Simulation summary

SnGe5N8 [R-3m], C atom occupying a N lattice site (C_N) (next to 4 Ge), 1-in-16 replacement | PBE+rVV10L (remark: doubtful) | net spin magnetic moment per cell 0.380 μB | largest single-site spin moment (m_max) 0.109 μB
CdI2-type magnesium iodide | PET-OMAD-S (machine-learned potential) (remark: doubtful: it includes the strain energy of another functional's geometry) | E_f -1.2 eV per atom [measured: formation enthalpy -364 kJ/mol (trigonal)]
Cr2I2ClBr3, sheet | LDA (remark: doubtful) | electron effective mass 2.31 mₑ
Bi2Te2Se [R3m], atomically thin sheet, 1 monolayer | LDA (remark: doubtful) | E_vac − E_CBM 5.0 eV
carbon [Fmmm], neutral lattice vacancy (V_C), pure-element reservoirs, 24-atom supercell | rev-vdW-DF2 | defect formation energy 7.9 eV [measured: C (graphite, P63/mmc): vacancy formation energy 7 eV (experimental estimate)]
Ti2OSSe [P-6m2] | rev-vdW-DF2 | lattice constant a 3.363 Å | unit cell dimension c 15.36 Å
TiFe(110) slab [Pm-3m], d_slab = 16.5 Å | LDA | E_vac − E_F 4.5 eV
MoSSe [P3m1] | HSE | computed smallest valence-to-conduction band gap at the same k-point 1.635 eV
TiCrN2(110) slab [P4/mmm], d_slab = 6.3 Å | r²SCAN | density of states within about 0.2 eV of the Fermi energy 0.161 states/eV per atom | spin polarization near the Fermi level -23.87 % | largest single-site spin moment (m_max) 3.124 μB
Mg2GeSiO6 [R3], In atom occupying a Si lattice site (In_Si), 1-in-4 replacement | GGA-PBE | computed width of the largest electronic gap close to E_F 3.657 eV | computed gap between the highest occupied and lowest unoccupied levels 0.000 eV
Zn2SSe(010) slab [Cm], d_slab = 9.7 Å | r²SCAN | E_vac − E_VBM 6.1 eV
WAsBr, P atom occupying an As lattice site (P_As) in a sheet, +2% in-plane biaxial strain, 1 in 12 substituted | LDA (remark: doubtful) | E_vac − E_CBM 5.4 eV